Computed values

PET-MAD-S 1.6 (machine-learned potential) predicts that the (11-20) surface of MgCdSeTe (R3m) (8.8 Å film) has an E_surf of 0.34 J/m^2.
SevenNet-0 (machine-learned potential) predicts that a (100)-oriented surface of AgCaSr (I4mm) (3.8 Å thick film) has an E_surf of 0.43 J/m^2.
PBEsol predicts that a (010)-oriented surface of Al2InN3 (Cc) (4.9 Å thick film) has an E_surf of 2.04 J/m^2.
PBEsol predicts that a (010)-oriented surface of BiCuBaSe3 (P2_1/m) (6.2 Å thick film) has an E_surf of 0.55 J/m^2.